Within r²SCAN, Ge₄₇Se (C2, No. 5) is found to have a lattice constant a of 14.29 Å, a lattice constant b of 16.87 Å and a lattice constant c of 11.05 Å. Within r²SCAN, Si_Pt in B20 PtAl (12.5% Si) is found to have a lattice constant a of 4.908 Å, a mean distance from the doped site to its 7 nearest neighbours of 2.744 Å and a change in volume per atom of 1.779 %. Ti₂CuAu₃ (P4mm, No. 99) was studied in r²SCAN, where its lattice constant a equals 3.368 Å, its lattice constant c equals 8.476 Å, its density equals 12.95 g/cm³, its mean distance to the nearest neighbour equals 2.713 Å and its mean distance from Ti to its 10 nearest neighbours equals 2.779 Å. MgInSnBi (P4mm, No. 99) was studied in r²SCAN, where its lattice constant a equals 3.462 Å, its lattice constant c equals 8.990 Å, its density equals 7.196 g/cm³, its mean distance to the nearest neighbour equals 3.209 Å and its shortest distance between two atoms equals 3.134 Å. La₄GaSn₃ (Pmm2, No. 25) was studied in r²SCAN, where its lattice constant a equals 4.402 Å, its lattice constant b equals 4.807 Å and its lattice constant c equals 11.88 Å. Within GGA-PBEsol, Al substituting for Sn (3-fold site) in Sr3Zn2Sn4 (C2/m) (1 in 12) is found to have a lattice constant a of 11.87 Å, a lattice constant b of 4.675 Å, a lattice constant c of 9.035 Å, a mean distance from the doped site to its 3 nearest neighbours of 2.712 Å and a change in volume per atom of -0.560 %. Within r²SCAN, Ag_Mn (site 4 of 4) in Mn (I4̄3m, No. 217) (1 in 29) (remark: doubtful: the cells may be in different spin or electronic states, so their differences needn't come from the stated change) is found to have a lattice constant a of 9.222 Å, a mean distance from the doped site to its 13 nearest neighbours of 2.775 Å and a change in volume per atom of -5.637 %. MgScNi₄ (F4̄3m, No. 216) was studied in r²SCAN, where its lattice constant a equals 6.786 Å. Within r²SCAN, Ag₂CdGeSe₂Te₂ (C2, No. 5) is found to have a lattice constant a of 13.75 Å, a lattice constant b of 6.138 Å and a lattice constant c of 6.109 Å. RuPt (P4/nmm, No. 129) was studied in r²SCAN, where its lattice constant a equals 2.712 Å, its lattice constant c equals 7.824 Å, its density equals 17.09 g/cm³, its mean distance to the nearest neighbour equals 2.655 Å and its shortest distance between two atoms equals 2.598 Å. Ba₂CN₂Br₂ (C2/m, No. 12) was studied in HSE, where its lattice constant a equals 10.31 Å, its lattice constant b equals 4.664 Å and its lattice constant c equals 7.898 Å. Within r²SCAN, Ru substituting for Cd in chalcopyrite CdSnAs2 (I-42d) (1 in 8) (remark: doubtful: the k-mesh, or the interpolation on it, may be too coarse) is found to have a lattice constant a of 6.154 Å and a lattice constant c of 11.81 Å.